Simulation summary

MACE-MPA-0 (machine-learned potential) run on Ta2CSi (Pmn2_1) finished: softest optical mode frequency at q = 0 (negative if unstable) = 83.61 cm-1
rVV10 run on BiInSb2S6 (R3m) finished: softest optical mode frequency at q = 0 (negative if unstable) = 20.34 cm-1
GFN1-xTB (tight binding) run on InAl3P4 (P3m1) finished: softest optical mode frequency at q = 0 (negative if unstable) = 48.25 cm-1
GFN1-xTB (tight binding) run on Zr3SSe5 (P3m1), ε_biax = +2% in the (0001) plane, all other strains zero (remark: doubtful: it relaxed to a cell whose proportions differ from the given one's by over 8%) finished: softest optical mode frequency at q = 0 (negative if unstable) = 17.33 cm-1
GFN1-xTB (tight binding) run on Ge6SiC (P3m1), under biaxial strain of +1.5% in the (0001) plane finished: softest optical mode frequency at q = 0 (negative if unstable) = 40.12 cm-1
PET-OMat-S (machine-learned potential) run on Ga2GeTe (I-42d), +3% biaxial strain in the (001) plane, other dimensions held finished: softest optical mode frequency at q = 0 (negative if unstable) = 56.95 cm-1
rVV10 run on TaWSe3Te (P3m1), under biaxial strain of -1.5% in the (0001) plane finished: softest optical mode frequency at q = 0 (negative if unstable) = 19.06 cm-1
CHGNet 0.3.0+D3(BJ) (machine-learned potential) run on Y2SnMoO8 (I-4) finished: softest optical mode frequency at q = 0 (negative if unstable) = -73.80 cm-1
DFT-PBEsol run on La4Ga2Sn3Ge3 (C2) finished: softest optical mode frequency at q = 0 (negative if unstable) = -37.11 cm-1
DFT (r2SCAN) run on Cu2CdGeSe3Te (Cm) finished: softest optical mode frequency at q = 0 (negative if unstable) = 46.09 cm-1
SevenNet-0 (machine-learned potential) run on ordered Ta1.5Nb0.5Mo (P4/mmm) finished: softest optical mode frequency at q = 0 (negative if unstable) = 61.72 cm-1
DFT (r2SCAN) run on Zr2MoAg (P4/mmm) finished: softest optical mode frequency at q = 0 (negative if unstable) = 90.20 cm-1
MACE-MPA-0 (machine-learned potential) run on AuAgCl6 (P312), applied [0001]–[1-100] shear of +3.38% finished: softest optical mode frequency at q = 0 (negative if unstable) = 57.23 cm-1
DFT-PBEsol run on HfNb3C2N2 (Pmmm) finished: softest optical mode frequency at q = 0 (negative if unstable) = 115.2 cm-1
DFT-PBEsol run on W2Ru2GeSi7 (P4mm) finished: softest optical mode frequency at q = 0 (negative if unstable) = 73.29 cm-1
MACE-MPA-0+D3(BJ) (machine-learned potential) run on GaAlB2P4 (Amm2) finished: softest optical mode frequency at q = 0 (negative if unstable) = 91.76 cm-1